We ran HSE06 ΔSCF on r2SCAN+rVV10 geometries on a surface Zr atom (bonded to 6 O, and to O of the adsorbate; 1.6 Å below the adsorbate-free surface's top heavy atom; one of 2 alike) beside intact adsorbed Si(nPr)(OMe)3 on hydroxylated monoclinic ZrO2(-111), with 4.5 bridging OH per nm² (coverage 0.75 per nm²) (remark: its lab check passed, but had no case like this; its calibration, in a metal, may not carry over; a bond of the surface opens; less sure for a transition metal in a compound) and found that its E_B(Zr 3d5/2) (adsorbate-free surface E_vac = 0, calibrated to one experimental line) is 186.19 eV.
When a Zr atom (in C9H17N2Zr; bonded to 2 N and 5 C, and to O of the surface) of the adsorbed product of the step O-H* + ZrCp(NMe2)3 → O-Zr(C5H5)(NMe2)2* + HNMe2 on am-Ta2O5 with a surface OH concentration of 4.7 per nm² (surface coverage 0.79 nm⁻²) is calculated with r2SCAN ΔSCF on r2SCAN+rVV10 geometries (remark: its lab check passed, but had no case like this; one small patch, and a learned potential made the glass; the surface is metastable, as it has a lower form; its calibration, in a metal, may not carry over; the product may have lower forms; less sure for a transition metal in a compound), the E_B(Zr 3d5/2) (adsorbate-free surface E_vac = 0, calibrated to one experimental line) is 185.63 eV.